DFT results

| crystal | case | functional | d_min(Pt–Si), adsorbate Pt to surface Si [angstrom] | shortest Pt-Pt bond length at the adsorbate/surface interface [angstrom] | d_min(C–Si), adsorbate C to surface Si [angstrom] | maximum Pt-C bond length within the adsorbate [angstrom] | r_max(C–C), adsorbate-internal bonds [angstrom] |
|---|---|---|---|---|---|---|---|
| Pt(CH3)(cod) adsorbed on Si-terminated PtSi(011) (axes b < a < c) | cod: 1,5-cyclooctadiene | rev-vdW-DF2 | 2.33 | 2.88 | 1.93 | 2.31 | 1.55 |